DFT results

Nb2WB6 in R-3m; rSCAN; enthalpy of formation -0.5 eV per atom
Mg3Sr3As4P2 in P-62m; r2SCAN; enthalpy of formation -0.9 eV per atom